DFT results

SCAN+rVV10 predicts that SnZnO$_{2}$ (P6$_{3}$mc) has a ΔH$_{f}$ of -1.28 eV atom⁻¹. PBEsol+D3(BJ) predicts that LiZn$_{2}$GaO$_{4}$ (I-42m) has a ΔH$_{f}$ of -1.74 eV atom⁻¹. vdW-DF2 predicts that HfPtPd$_{2}$ (P4/mmm) has a ΔH$_{f}$ of -0.89 eV atom⁻¹. DFT (PBEsol) gives P$_{2}$Te$_{5}$ (Fdd2) a ΔH$_{f}$ of 0.21 eV atom⁻¹. MACE-MPA-0 (machine-learned potential) gives NaMg$_{2}$Cd$_{2}$P$_{3}$ (R-3m) a ΔH$_{f}$ of -0.42 eV atom⁻¹. HSE06 hybrid DFT predicts that AgZnAlTe$_{3}$ (Cm) has a ΔH$_{f}$ of -0.52 eV atom⁻¹. HSE06 hybrid DFT gives BaAuO$_{4}$ (P-1) a ΔH$_{f}$ of -0.89 eV atom⁻¹. SevenNet-l3i5 (machine-learned potential) predicts that Ga$_{4}$AlP$_{2}$As$_{3}$ (R3m) has a ΔH$_{f}$ of -0.42 eV atom⁻¹. vdW-DF2 predicts that Ta$_{2}$GaC (R3m) has a ΔH$_{f}$ of -0.40 eV atom⁻¹. BEEF-vdW gives Hg$_{4}$ZnS$_{4}$Te (Imm2) a ΔH$_{f}$ of -0.18 eV atom⁻¹. DFT-LDA gives K$_{2}$TiRuO$_{6}$ (Amm2) (remark: doubtful: it includes the strain energy of another functional's geometry) a ΔH$_{f}$ of -2.10 eV atom⁻¹. rSCAN predicts that Heusler Ni$_{2}$ZnGe has a ΔH$_{f}$ of -0.23 eV atom⁻¹. r2SCAN meta-GGA predicts that CaCdMgSi$_{2}$ (I-4m2) has a ΔH$_{f}$ of -0.29 eV atom⁻¹. Measurements on Rb2PbCl6 (Fm-3m) find a formation enthalpy of -1293 kJ/mol (single crystal, 298 K). MS-B86bl predicts that Rb$_{2}$PbCl$_{6}$ (Fm-3m) has a ΔH$_{f}$ of -1.27 eV atom⁻¹. r2SCAN meta-GGA gives Hg$_{7}$S$_{5}$Te$_{2}$ (R3m) a ΔH$_{f}$ of -0.18 eV atom⁻¹. r2SCAN meta-GGA gives Ga$_{2}$B$_{4}$N$_{3}$P$_{3}$ (C222) a ΔH$_{f}$ of -0.29 eV atom⁻¹. SG4 predicts that ScB$_{4}$N$_{5}$ (I-4m2) has a ΔH$_{f}$ of -0.96 eV atom⁻¹. r²SCAN-L gives ZrAgZn (P-6m2) a ΔH$_{f}$ of -0.14 eV atom⁻¹. MACE-MPA-0 (machine-learned potential) predicts that Sr$_{2}$TlTaO$_{6}$ (C2/m) has a ΔH$_{f}$ of -2.59 eV atom⁻¹. HSE06 hybrid DFT gives K2TlAsCl6 (R3) a ΔH$_{f}$ of -1.33 eV atom⁻¹. revTPSS predicts that TiRu$_{2}$RhAl$_{2}$ (P4mm) has a ΔH$_{f}$ of -0.83 eV atom⁻¹. DFT-LDA gives TiNbNi$_{8}$Ga$_{2}$ (P-1) (remark: doubtful: it includes the strain energy of another functional's geometry) a ΔH$_{f}$ of -0.35 eV atom⁻¹. optPBE-vdW gives InGaSn$_{2}$ (P4/mmm) a ΔH$_{f}$ of 0.04 eV atom⁻¹. DFT (PBEsol) predicts that V4InAlC2 (P-6m2) has a ΔH$_{f}$ of -0.50 eV atom⁻¹. RPA@r²SCAN gives Ti$_{4}$Pd (I4/mmm) a ΔH$_{f}$ of -0.23 eV atom⁻¹. MACE-MPA-0 (machine-learned potential) gives LaY2LuO6 (P3m1) a ΔH$_{f}$ of -3.63 eV atom⁻¹. r2SCAN meta-GGA predicts that Sc2Zn4AlGa3 (C222) has a ΔH$_{f}$ of -0.33 eV atom⁻¹. r2SCAN meta-GGA predicts that Na$_{6}$TePo$_{2}$ (Immm) has a ΔH$_{f}$ of -1.02 eV atom⁻¹. SevenNet-l3i5+D3(BJ) (machine-learned potential) predicts that IrSF (P3m1) has a ΔH$_{f}$ of -0.64 eV atom⁻¹. r2SCAN meta-GGA gives In$_{6}$P$_{3}$SbAs$_{2}$ (C2/m) a ΔH$_{f}$ of -0.10 eV atom⁻¹. DFT (PBEsol) predicts that TaNbSi$_{2}$As$_{2}$ (P4mm) has a ΔH$_{f}$ of -0.64 eV atom⁻¹. r2SCAN meta-GGA gives Ga$_{6}$N$_{3}$PAs$_{2}$ (P31m) a ΔH$_{f}$ of -0.20 eV atom⁻¹.